revPBE predicts that cubic diamond (carbon) ((001) plane strained biaxially by +0.8%) has a directionally averaged hole effective mass (harmonic mean) of 0.337 m_e. Measurements on unstrained C (diamond, Fd-3m) find a hole mass of 0.75 m_e (300 K, density-of-states). DFT-r2SCAN gives NaAg2 (space group Fd-3m) (+1.5% biaxial strain in (001), no Poisson relaxation) a N(E) within ~0.2 eV of E_F of 0.276 states/eV per atom, an orientationally averaged unscreened plasma frequency of 6.125 eV, a free-carrier plasma energy in the ab plane of 6.134 eV, an intraband plasma frequency ω_p (E ∥ c) of 6.107 eV, an orientationally averaged ρλ figure of merit of 13.64 10⁻¹⁶ Ω m² and an ab-plane ρ × λ of 13.55 10⁻¹⁶ Ω m². DFT (LDA) gives lanthanum hexaboride (LaB6) (space group Pm-3m) a N(E) within ~0.2 eV of E_F of 0.117 states/eV per atom. DFT-r2SCAN predicts that SbAuPdSn (space group P3m1) has a calculated energy band gap of 0.00 eV. DFT-PBE gives barium carbonate (BaCO3) (space group R3m) ([0001] axis strained uniaxially by +3%) an effective mass of electrons of 0.81 m_e. PET-OMAD-S (machine-learned potential) gives lithium hexafluorophosphate (LiPF6) (space group R-3) a lowest q = 0 optical phonon frequency ν_opt (minus sign if imaginary) of 72.74 cm-1. DFT-PBEsol predicts that scandium trialuminide (ScAl3) (space group Pm-3m) (same cell size and shape as LiAl3) has a λ_e-ph of 0.171 and a mean free path of electrons at 300 K of 26.22 nm. GLLB-SC gives GaAl2P2As (space group P3m1) (+3% biaxial strain in the (0001) plane) a directionally averaged hole effective mass (harmonic mean) of 0.306 m_e. revPBE predicts that NbPt (space group P6_3/mmc) has a N(E) within ~0.2 eV of E_F of 0.986 states/eV per atom and a mean magnitude of the group velocity on the Fermi surface of 3.520 10⁵ m/s. DFT-PBEsol gives TaMo3N4 (space group P-6m2) (remark: without LO-TO splitting) a highest phonon wavenumber at q = 0 (without LO–TO splitting) of 634 cm-1. DFT-PBEsol gives Zn2SeTe (space group P-4m2) (remark: without LO-TO splitting) a highest phonon wavenumber at q = 0 (without LO–TO splitting) of 195 cm-1. PET-OMAD-S (machine-learned potential) predicts that B4SbP3 (space group P-43m) has a speed of sound (longitudinal, polycrystalline) of 8.299 km/s, a shear sound speed (polycrystalline) of 5.121 km/s and a Debye temperature (elastic) of 716.8 K. DFT (LDA) predicts that alpha-NiS (space group P63/mmc) (-2.4% uniaxial strain along [1-100], other dimensions held) (remark: doubtful) has a mean magnitude of the group velocity on the Fermi surface of 3.558 10⁵ m/s. PET-OMAD-S (machine-learned potential) predicts that tetragonal platinous sulfide (under 7.5 GPa) (remark: without LO-TO splitting) has a highest phonon wavenumber at q = 0 (without LO–TO splitting) of 496 cm-1. DFT (LDA) predicts that AgCuAl2 (space group P-6m2) has a lowest q = 0 optical phonon frequency ν_opt (minus sign if imaginary) of 74.40 cm-1. PET-OMAD-S (machine-learned potential) gives GaAlAs2 (space group P3m1) ([0001] axis strained uniaxially by +2.4%) an average lattice thermal conductivity at 300 K of 28.01 W m⁻¹ K⁻¹, a lattice contribution to the thermal conductivity normal to the c axis at 300 K of 29.94 W m⁻¹ K⁻¹, a phonon thermal conductivity along the c-axis at 300 K of 24.16 W m⁻¹ K⁻¹ and a direction-averaged lattice contribution to the thermal conductivity at 300 K with every element isotopically pure of 28.41 W m⁻¹ K⁻¹. Measurements on unstrained Al0.5Ga0.5As (alloy, F-43m) find a thermal conductivity of 11 W/(m K) (alloy).